tetragonal CdAcAsO in P4/nmm by SevenNet-0 (machine-learned potential) => volume 22.3 Å^3/atom
Pd3Zn2O8 in C2/m by r2SCANh => calculated largest gap near EF 2.104 eV, calculated occupied-unoccupied gap 2.104 eV
rhombohedral NaF₃ in R3̄m by TPSS => CBM effective mass 1.89 m_e
monoclinic Sb₆Te₃Se in Pm by DFT (r2SCAN) => density of states N(E) averaged over approximately EF ± 0.4 eV 0.416 states/eV per atom, alloy formation enthalpy from the R3̄m parent compounds Sb₃Te₂ and Sb₃Se₂ 3.674 meV atom⁻¹
rhombohedral SnNiSb in R3̄m, Pb_Sb, site fraction 1/8 by optB88-vdW => density of states N(E) averaged over approximately EF ± 0.4 eV 0.522 states/eV per atom
monoclinic SnGeSe₄ in Pc by hybrid DFT (HSE06) => calculated largest gap near EF 2.465 eV, calculated occupied-unoccupied gap 2.465 eV
triclinic HfGa₂Cd₃O₈ in P1, Cu_Cd (site 3 of 3), site fraction 1/6 by hybrid DFT (HSE06) => ΔE_sub 1.00 eV
tetragonal PtRh₂Nb in P4/mmm, neutral Rh_Nb, 32-site supercell by hybrid DFT (HSE06) => density of states N(E) averaged over approximately EF ± 0.4 eV 0.579 states/eV per atom